DFT results

At the binary-encounter-Bethe (BEB) theory on Hartree-Fock orbitals with an ωB97M-V threshold level, gaseous SiMe(NCO) (name: (isocyanato)(methyl)silicon) (remark: not checked against measurements) shows a total electron-impact ionization cross section at 10 eV of 0.305 Å², a total electron-impact ionization cross section at 12 eV of 0.765 Å², a total electron-impact ionization cross section at 15 eV of 1.63 Å², a total electron-impact ionization cross section at 20 eV of 3.67 Å², a total electron-impact ionization cross section at 30 eV of 6.85 Å² and a total electron-impact ionization cross section at 50 eV of 9.51 Å².